Calculated properties

NH₂/NH-terminated amorphous Si₃N₄ (4.3 NH₂/nm², 4.3 NH/nm²), reaction N-H* + SiMe2Cl2 → N-SiMe2Cl* + HCl (SiMe2Cl2 = dichlorodimethylsilane), 1.16 nm² supercell, gas pressure 10 Pa | transition-state theory on optB88-vdW//r²SCAN+rVV10 (remark: not checked against measurements; its edge-sharing tetrahedra may be unusually reactive; one patch of a glass that a learned potential made; other bonds change too; the adsorbed by-product has given its proton to another atom; the slab has a lower form) | E_a,des of the gaseous product at 250 °C (Arrhenius): 0.87 eV | log10 of the first-order rate constant for desorption of the gaseous product in s⁻¹ at 250 °C: 7.6